Computed values

BaLaPb (space group I4/mmm) was studied in the Boltzmann equation for a metal (r²SCAN, scaled by Ziman's formula, with PBEsol's spin-orbit correction), where its phonon-limited resistivity at 77 K by Ziman's formula in r2SCAN, with any correction for spin-orbit coupling equals 66.65 μΩ cm.
Ir3Zn (space group Imm2) was studied in the Boltzmann equation for a metal (r²SCAN, scaled by Ziman's formula, with PBEsol's spin-orbit correction), where its phonon-limited resistivity at 77 K by Ziman's formula in r2SCAN, with any correction for spin-orbit coupling equals 2.42 μΩ cm.
SrHgAl (space group Pnma) (spin-orbit: if heavy) was studied in the Boltzmann equation for a metal (r²SCAN, scaled by Ziman's formula, with PBEsol's spin-orbit correction), where its phonon-limited resistivity at 77 K by Ziman's formula in r2SCAN, with any correction for spin-orbit coupling equals 12.64 μΩ cm.
Within the Boltzmann equation for a metal (r²SCAN, scaled by Ziman's formula, with PBEsol's spin-orbit correction), Y4SnN3 (space group P63/mmc) is found to have a phonon-limited resistivity at 77 K by Ziman's formula in r2SCAN, with any correction for spin-orbit coupling of 5.18 μΩ cm.
Within the Boltzmann equation for a metal (r²SCAN, scaled by Ziman's formula, with PBEsol's spin-orbit correction), TiWB2 (space group Amm2) is found to have a phonon-limited resistivity at 77 K by Ziman's formula in r2SCAN, with any correction for spin-orbit coupling of 0.99 μΩ cm.
Zr4AsTe5 (space group C2/m) was studied in the Boltzmann equation for a metal (r²SCAN, scaled by Ziman's formula, with PBEsol's spin-orbit correction), where its phonon-limited resistivity at 77 K by Ziman's formula in r2SCAN, with any correction for spin-orbit coupling equals 35.91 μΩ cm.
Within the Boltzmann equation for a metal (r²SCAN, scaled by Ziman's formula, with PBEsol's spin-orbit correction), Hf3Tc2In (space group P4/mmm) is found to have a phonon-limited resistivity at 77 K by Ziman's formula in r2SCAN, with any correction for spin-orbit coupling of 3.85 μΩ cm.